Within PBEsol, SrAuAs (P-6m2) (on the lattice of SrAuP) is found to have a lowest optical-branch frequency at the BZ center (negative for an imaginary mode) of 36.57 cm^-1.
SrCa4CdS6 (C2/m) (on the lattice of SrCa4CdSe6) was studied in r2SCAN, where its lowest optical-branch frequency at the BZ center (negative for an imaginary mode) equals -27.17 cm^-1.